First-principles data

In2ZrI6 (P2_1/c); r2SCAN+rVV10; E_form -0.84 eV atom⁻¹
CsSrF3 (R-3c); r2SCAN meta-GGA; E_form -3.67 eV atom⁻¹
Cs2PtTe2 (Immm); rev-vdW-DF2; E_form -0.84 eV atom⁻¹
CsBaBr3 (Pnma); r2SCAN+rVV10; E_form -2.29 eV atom⁻¹